Computed values

Q: What does HSE06 on r2SCAN geometries give for an In atom (bonded to 6 O; 3.70 Å from the defect) at interstitial H (charge -1; as H on metal; nearest metals In at 1.8 Å, In at 1.8 Å, In at 3.2 Å, In at 3.5 Å and In at 3.6 Å) in amorphous In-Zn oxide (In:Zn = 2:1) (remark: such values missed their lab check, which had only other elements; a learned potential made the glass; usually not the lowest form at this charge; includes a lasting rearrangement of the glass)?
A: The quadrupole coupling C_Q of ¹¹⁵In is -108 MHz.

Task: estimate the r2SCAN result for an In atom (with a share of the trapped electrons; neighbours O at 2.16, 2.21, 2.21 and 2.35 Å; nearest metal In at 3.00 Å; 1.96 Å from the defect) at an O vacancy (charge 0; the missing O was bonded to 4 In; nearest metals In at 1.7 Å, In at 2.0 Å, In at 2.5 Å, In at 2.9 Å and Zn at 3.7 Å) in amorphous phase of In-Ga-Zn-O with 10:1:1 cation stoichiometry (remark: such values missed their lab check, which had only other elements; a learned potential made the glass; the sign means little, as η is near 1).
Answer: quadrupole coupling C_Q of ¹¹⁵In 267 MHz and field-gradient asymmetry η 0.97